crystal & system & theory & remark & average bond distance in metal layer 1 counting from the positively polarised surface [angstrom] & average bond distance in metal layer 2 counting from the positively polarised surface [angstrom] & average bond distance in metal layer 3 counting from the positively polarised surface [angstrom] & average bond distance in metal layer 4 counting from the positively polarised surface [angstrom] & average bond distance in metal layer 5 counting from the positively polarised surface [angstrom] & average bond distance in metal layer 6 counting from the positively polarised surface [angstrom] \\
\hline
Pca2_1 ZrO$_2$ (101) slab in vacuum (8 cation layers) & polar axis along c, 2 H$_2$O adsorbed on each surface and 1 H⁺ transferred from the positive to the negative surface per 37 Å² cell & r2SCAN+rVV10 & not checked against measurements & 2.076 & 2.150 & 2.149 & 2.148 & 2.149 & 2.148 \\